DFT results

optB88-vdW//r2SCAN+rVV10 run on amorphous MoO3 with 4.1 OH/nm² (model of the native oxide on Mo), reaction MoCl5 → MoCl4* + Cl* at a full inhibitor layer of bis(dimethylamino)dimethylsilane (bound by SiMe2(NMe2)2 + H* → SiC4H12N* + C2H7N; 2.0 per nm²), less one molecule per cell,, 1.46 nm² supercell (remark: not checked against measurements; a surface atom is drawn up, over an unknown barrier; one patch of a glass that a learned potential made; the reference layer relaxed to a lower form) finished: energy change of reaction from isolated reactants to adsorbed products = -1.34 eV
transition-state theory on rev-vdW-DF2//r2SCAN+rVV10 run on amorphous HfO2 with 6.7 OH/nm², reaction Hf(NMe2)4 → HfC8H24N4(H)* (in which the surface's O-H bond parts, with what it took from the surface in brackets; Hf(NMe2)4 = tetrakis(dimethylamido)hafnium) at a full inhibitor layer of hexanethiol (bound by HexSH + OH* → C6H13S* + H2O; 4.2 per nm²), less one molecule per cell,, 1.19 nm² surface unit cell, gas-phase pressure of 10 Pa (remark: not checked against measurements; from a constrained structure, not a true saddle; one patch of a glass that a learned potential made; the reference layer relaxed to a lower form; the top may be a constrained point on the way into the layer; with estimated vibrations) finished: decadic logarithm of the rate coefficient in s⁻¹ for reaction out of the adsorbed state at 250 °C = 7.2, log10(k_−1/s⁻¹) for the reverse step at 250 °C = 12.0
optB88-vdW//r2SCAN+rVV10 run on pristine TiN(100), reaction [CHO2]* + Mo(CO)6 → [CHO2]Mo(CO)5* + CO at a full inhibitor layer of HCOOH (bound by HCOOH → CHO2* + ½ H2; 5.6 per nm²), 1.78 nm² supercell (remark: not checked against measurements; from a constrained structure, not a true saddle; its electronic state is in doubt) finished: reaction barrier from the adsorbed state = 1.79 eV
rev-vdW-DF2//r2SCAN+rVV10 run on Cu (111), bare, bis(cyclopentadienyl)nickel adsorbed on a full inhibitor layer of aniline (bound by aniline → C6H6N* + ½ H2; 5.4 per nm²), less one molecule per cell,, 1.48 nm² supercell (remark: not checked against measurements) finished: adsorption energy for molecular (undissociated) adsorption, negative if favourable = -0.52 eV
r2SCAN+rVV10 run on Cu2O(100) with 5.6 bridging OH per nm² (a model of copper's native oxide), carrying the product of Mo(cht)(CO)3 → Mo(cht)(CO)2* + CO, reaction Mo(cht)(CO)2* + H2 → Mo(cht)(CO)(H2)* + CO, 1.43 nm² cell (remark: not checked against measurements; an unconfirmed saddle; the adsorbed and transition states count from slightly different forms of the surface) finished: reaction barrier from the adsorbed state = 1.12 eV
transition-state theory on optB88-vdW//r2SCAN+rVV10 run on Ru (0001), bare, tetrakis(dimethylamido)hafnium adsorbed on a full inhibitor layer of benzenethiol (bound by PhSH → C6H5S* + ½ H2; 1.9 per nm²), 1.57 nm² supercell (remark: not checked against measurements; with estimated vibrations) finished: molecular desorption activation energy from the local Arrhenius slope at 250 °C = 0.90 eV, log10(k_des/s⁻¹) for molecular desorption at 150 °C = 8.4, log10(k_des/s⁻¹) for molecular desorption at 250 °C = 10.4, log10(k_des/s⁻¹) for molecular desorption at 350 °C = 11.8
optB88-vdW//r2SCAN+rVV10 run on W (110), bare, reaction Ru(tmm)(CO)3 → C7H5O3Ru* + H* (by C-H scission; Ru(tmm)(CO)3 = tricarbonyl(trimethylenemethane)ruthenium) at a full inhibitor layer of acetylacetone (enol) (bound by Hacac → C5H7O2* + ½ H2; 2.7 per nm²), 1.48 nm² supercell (remark: not checked against measurements; an unconfirmed saddle; the top may be a constrained point on the way into the layer) finished: reaction barrier from the adsorbed state = 2.72 eV
r2SCAN+rVV10 run on amorphous Si3N4 with 4.3 NH2 and 4.3 NH per nm², H2O adsorbed on a full inhibitor layer of butanoic acid (bound by nPrCOOH + NH2* → C4H7O2* + NH3; 4.3 per nm²), 1.16 nm² cell (remark: this method missed its lab check on layers' densities and losses; one patch of a glass that a learned potential made; the slab has a lower form) finished: adsorption energy for molecular (undissociated) adsorption, negative if favourable = -0.70 eV
transition-state theory on ωB97M-V//r2SCAN+rVV10 run on amorphous SiO2 with 4.1 OH per nm², carrying the product of O-H* + Mo(MeCp)(CO)2(NO) → O-Mo(CO)2(NO)* + MeCpH, reaction Mo(CO)2(NO)* + H2 → MoH(CO)2(NO)* + H* (with that H on an atom that held the fragment), 1.45 nm² surface unit cell, gas-phase pressure of 10 Pa (remark: not checked against measurements; one patch of a glass that a learned potential made; the product can fall back, so it assumes a further step that takes 1 s; the slab has a lower form; with estimated vibrations) finished: log10 of the site-normalized net reaction rate in s⁻¹ at 150 °C, with competing channels neglected = -15.9, log10 of the site-normalized net reaction rate in s⁻¹ at 250 °C, with competing channels neglected = -14.9, log10 of the site-normalized net reaction rate in s⁻¹ at 350 °C, with competing channels neglected = -14.3, log10 of the site-normalized net reaction rate in s⁻¹ at 450 °C, with competing channels neglected = -13.8
transition-state theory on HSE06-D3(BJ)//r2SCAN+rVV10 run on (OH + H)/Si(100)-(2×1) (1 OH and 1 H per dimer, all OH on the same side of the row), reaction O-H* + Hf(MeCp)2Me(OMe) → O-Hf(MeCp)2(OMe)* + CH4 (Hf(MeCp)2Me(OMe) = methoxo(methyl)bis(methylcyclopentadienyl)hafnium), 1.18 nm² surface unit cell, gas-phase pressure of 10 Pa (remark: r2SCAN+rVV10 missed its lab check on sticking probabilities; with estimated vibrations) finished: log10 of the site-normalized net reaction rate in s⁻¹ at 150 °C, with competing channels neglected = -0.2, log10 of the site-normalized net reaction rate in s⁻¹ at 250 °C, with competing channels neglected = -1.2, log10 of the site-normalized net reaction rate in s⁻¹ at 350 °C, with competing channels neglected = -1.9, log10 of the site-normalized net reaction rate in s⁻¹ at 450 °C, with competing channels neglected = -2.4
transition-state theory on optB88-vdW//r2SCAN+rVV10 run on a-WO3 surface (4.1 OH nm⁻²) representing the native oxide of tungsten, reaction MoO2(acac)2 → MoO2(acac)* + acac* (MoO2(acac)2 = bis(acetylacetonato)dioxomolybdenum), 1.46 nm² surface unit cell, gas-phase pressure of 10 Pa (remark: r2SCAN+rVV10 missed its lab check on sticking probabilities; a higher saddle may lie on the way; an approximate top, which may be no true saddle; one patch of a glass that a learned potential made; the product can fall back, so it assumes a further step that takes 1 s; with estimated vibrations) finished: log10 of the site-normalized net reaction rate in s⁻¹ at 150 °C, with competing channels neglected = 1.5, log10 of the site-normalized net reaction rate in s⁻¹ at 250 °C, with competing channels neglected = 2.4, log10 of the site-normalized net reaction rate in s⁻¹ at 350 °C, with competing channels neglected = -0.5, log10 of the site-normalized net reaction rate in s⁻¹ at 450 °C, with competing channels neglected = -2.9
optB88-vdW//r2SCAN+rVV10 run on amorphous RuO2 film on Ru(0001) bearing 3.8 OH/nm² (model of the native oxide on Ru), reaction HfCl4 → HfCl3* + Cl* at a full inhibitor layer of pyridine (bound by pyridine → pyridine*; 1.9 per nm²), 1.57 nm² supercell (remark: not checked against measurements; its electronic state is in doubt; one patch of a glass that a learned potential made; the reference layer relaxed to a lower form) finished: energy change of reaction from isolated reactants to adsorbed products = -2.89 eV
transition-state theory on r2SCAN+rVV10 run on bare NiSi(010), in the setting Pnma, whose b is the shortest axis, MoCl5 adsorbed on a full inhibitor layer of butanethiol (bound by BuSH → C4H9S* + H*; 4.4 per nm²), less one molecule per cell,, 1.13 nm² cell, gas at 10 Pa (remark: not checked against measurements; the reference layer relaxed to a lower form; the slab has a lower form; with estimated vibrations) finished: log10 of the equilibrium fractional coverage by the intact molecule at 400 °C, ignoring reactions = 0.0
transition-state theory on optB88-vdW//r2SCAN+rVV10 run on Mo (110), bare, reaction CoCp2 → C10H9Co* + H* (by C-H scission; CoCp2 = bis(cyclopentadienyl)cobalt), 1.12 nm² surface unit cell, gas-phase pressure of 10 Pa (remark: r2SCAN+rVV10 missed its lab check on sticking probabilities; crowded by its periodic images) finished: log10(k_−1/s⁻¹) for the reverse step at 250 °C = 4.2, log10 of the probability of reaction per gas-surface collision at 250 °C = 0.0
r2SCAN+rVV10 run on (3 OH + 1 H2O) per 4 top Ga atoms on GaN(0001), reaction O-H* + MoO2Cl2 → O-MoOCl2(OH)*, 1.05 nm² supercell (remark: not checked against measurements; other bonds change too; the polar slab has an unscreened field; the slab has a lower form) finished: energy change of reaction from isolated reactants to adsorbed products = -0.96 eV
transition-state theory on r2SCAN+rVV10 run on amorphous Al2O3 with 7.2 OH per nm², reaction O-[C4H11Si]* + MoO2Cl2 → O-MoOCl2(O[C4H11Si])* at a full inhibitor layer of butylsilane (bound by SiH3(nBu) + H* → SiC4H11* + H2; 2.7 per nm²), less one molecule per cell,, 1.11 nm² cell, gas at 10 Pa (remark: not checked against measurements; an unconfirmed saddle; one patch of a glass that a learned potential made; the slab has a lower form; the top may be a constrained point on the way into the layer; with estimated vibrations) finished: log10 of the frequency factor for reaction of the adsorbed molecule in s⁻¹ at 400 °C = 13.1, decadic logarithm of the rate coefficient in s⁻¹ for reaction out of the adsorbed state at 400 °C = 7.4